Computed values

crystal & space group & case & method & result \\
\hline
C15 CaPd$_2$ & Fd$\bar{3}$m & (111) surface plane & r²SCAN & r2SCAN-calculated energy of nondissociative adsorption of N$_2$ -0.82 eV \\
ZnSc6S4 & C2/m & - & r²SCAN & shear modulus 49 GPa; Young's modulus 123 GPa \\
CuCdInSe3 & I-42d & (106) surface & r2SCAN+rVV10 & surface energy 0.57 J m-2 \\
Ho3Au3Sb4 & I-43d & - & the study of doping limits (r2SCAN, against HSE06's band edges) & n-type doping limit (E$_{CBM}$ − E$_F$) -0.11 eV; Fermi-level limit for hole doping, measured upward from the top of the valence band -0.29 eV \\
Ti$_3$TaIn$_2$ & P4/mmm & (001) surface plane & the study of adsorption in HSE06 (starting from r2SCAN's structures) & energy of adsorption of OH from the Heyd–Scuseria–Ernzerhof (HSE06) functional -1.73 eV; HSE06 ΔE$_{ads}$(Cl) -2.70 eV; HSE06 adsorption energy of Cl relative to that of OH -0.972 eV \\
MoS$_2$ & P6$_3$/mmc & vanadium at the molybdenum position & the study of a defect (r2SCAN+rVV10, against HSE06's band edges) & ΔH$_f$ of the defect at E$_F$ = E$_{VBM}$ + E$_g$/2 in its most favorable growth limit -0.26 eV \\
Ba$_4$Cu$_2$Sc$_2$O$_9$ & Fmmm & neutral oxygen vacancy (V$_{O}$) & r²SCAN & change in net magnetic moment per vacancy 0.00 Bohr magnetons \\
TaVC & P2$_1$/m & (11$\bar{1}$) surface plane & r²SCAN & surface energy 2.53 J m-2 \\
scheelite-type BaWO$_4$ & - & ion: Cu, by: interstitial, directions: 1 & r2SCAN (on a learned potential's structures, which DFT didn't relax again where its forces were small, with any size correction from that potential's own relaxations) & E$_m$ (Cu_i, lowest-barrier path) 0.521 eV \\
CuSbAs$_2$ & I$\bar{4}$2d & (001) surface plane & r2SCAN+rVV10 & WF 4.55 eV \\
Ge$_2$VO$_6$ & C2/c & - & r2SCAN+U & surface oxygen vacancy formation energy 3.40 eV \\
CaPt$_3$Ge & P4/nmm & - & r²SCAN & bulk modulus 145 GPa \\